Computed values

crystal  space group  case  theory  remark  result
Ba2MgBiSb  Cmc21  La on Ba's site, site 4a at 0 0.03 0, in the growth that favours it most  r2SCAN+rVV10 with HSE06 band edges  further charges may be stable  energy of formation for net charge +1 with the electron chemical potential at the VBM -0.67 eV; energy of formation for net charge 0 with the electron chemical potential at the VBM 0.50 eV
TlF3  Pnma  (031) surface, ending in 0.5 F (out of 2 F) over half a plane of F, 0.5 F (out of 2 F), half a plane of Tl, half a plane of Tl, 1.5 F (out of 2 F), half a plane of F, F, 1.5 F (out of 2 F) and Tl, from the bulk band edges  r2SCAN  -  electron affinity 8.47 eV
diamond cubic elemental silicon  -  substitutional In impurity next to a substitutional Bi impurity  HSE06  -  binding energy E_b ((Bi_Si–In_Si)^× from Bi_Si^• + In_Si′, positive means attraction) 0.61 eV
CoCr2Se4(100) surface  C2/m, monoclinic  Cr-terminated, with Se beneath  r2SCAN  -  calculated energy gap at the surface 0.02 eV
K3P6N11  P4_132, cubic  Si incorporated on the N sublattice, Wyckoff position 12d at (0.12, 0.2, 0.45)  HSE06  further charges may be stable  (3+/+) charge transition level above the VBM 0.08 eV; (3+/+) charge transition level below the CBM 5.32 eV; (+/0) charge transition level above the VBM 1.06 eV; (+/0) charge transition level below the CBM 4.34 eV; (0/-) charge transition level above the VBM 2.76 eV; (0/-) charge transition level below the CBM 2.64 eV
Ba2AlNbO6 (barium aluminum niobate)  Fm-3m, cubic  Tm incorporated on the Ba sublattice  r2SCAN with HSE06 band edges  further charges may be stable; 4f levels left out  (+/0) charge transition level above the VBM 3.81 eV; (+/0) charge transition level below the CBM 0.68 eV
Ta6S  P-1  (001) surface, ending in TaS over Ta  r2SCAN  -  isotropic part of the surface stress tensor (positive for tension) 3.3 N/m
perovskite NaOsO3  -  neutral missing O atom, O-rich chemical potential, lattice site 4c, frac. coords. [0.49, 0.25, 0.58]  r2SCAN  -  unrelaxed E_form 4.23 eV; net moment change 0.0 μ_B
wurtzite aluminium nitride  -  missing N atom next to Ca incorporated on the Al sublattice  r2SCAN  at or just beyond a band edge in HSE06  (2-/3-) charge transition level above the VBM 5.31 eV
Na2SiO2(OH)2·4H2O  P-1, triclinic  electron trapped by its own lattice distortion  r2SCAN+rVV10  no self-trapped carrier was found  trapping energy 0.00 eV
Hf5NiSn3  P63/mcm  (0001) surface, ending in Hf2Ni over Hf3Sn3  r2SCAN  -  electron work function 3.22 eV
Co21Ga0.5Hf1.5B6  Fm-3m, cubic  statistically disordered mixed crystal  r2SCAN  -  mean absolute spin magnetic moment within Co atomic spheres 1.44 μ_B; mean absolute spin magnetic moment within Hf atomic spheres 0.19 μ_B; mean absolute spin magnetic moment within B atomic spheres 0.09 μ_B
alpha-SrSiO3  C2/c  (11-1) surface, ending in half a plane of O over SiO, half a plane of O and Sr, from the bulk band edges  r2SCAN  -  E_vac − E_VBM 7.13 eV
Y3GaS6  Cmc2_1, orthorhombic  S self-interstitial  r2SCAN with HSE06 band edges  -  E_ZPL (hole capture, initial charge -2) 1.91 eV; reorganization energy for hole capture by the q = -2 defect 0.93 eV; emission maximum assuming radiative hole capture by a center of charge -2 0.97 eV; PL band width W(300 K) for hole capture by the -2 state 0.53 eV
MgZnSe2  Pmn21  Mg on Zn's site, in the growth that favours it most  r2SCAN+rVV10 with HSE06 band edges  -  energy of formation for net charge 0 with the electron chemical potential at the VBM 0.04 eV
AgRuO3(0001) surface  R-3, rhombohedral  Ag-terminated, with 3 O beneath  r2SCAN  -  surface energy 0.43 J/m²